Simulation summary

Task: estimate the PBEsol on r²SCAN geometries result for N-site Mn in Nb4N3 in No. 139 (energetically preferred site among the inequivalent ones) (remark: not checked against measurements).
Answer: heat of solution of manganese (references: bulk Mn, N2) 6.28 eV

Task: estimate the r²SCAN+rVV10 on rescaled rev-vdW-DF2 geometries result for hydrogen interstitial in the subsurface region of Rh(100) (least strongly bound atom of the H adlayer (10.4 nm⁻², 6 per cell), lowest-energy site at a depth of up to 2.15 Å, other adatoms remaining on the surface) (remark: the same calculation in rev-vdW-DF2 missed its lab check on pure metals).
Answer: energy difference ΔE with respect to H at the surface adsorption site 0.94 eV

Q: What does HSE give for substitutional Mo on an Al site near the amorphous Al2O3/amorphous InGa3Zn2O8 interface (0.0 Å into the amorphous InGa3Zn2O8 from interface 1, at a site bonded to 5 O, Fermi level at the VBM of amorphous InGa3Zn2O8, against bcc Mo and fcc Al) (remark: one site in one model; a hybrid's energy for a metal is a doubtful reference; not checked against measurements)?
A: The E_f (q = +3) is -2.26 eV, the E_f (q = +2) is -0.98 eV and the E_f (q = +1) is 1.48 eV.

Q: What does optB86b-vdW on r²SCAN geometries give for Nb migration by the vacancy mechanism in HfB2 in P6/mmm (on Hf's site, paired with a vacancy of Hf) (remark: the same calculation in r2SCAN missed its lab check; may not be converged with the cell's size)?
A: The Ea for diffusion at constant cv is 6.66 eV.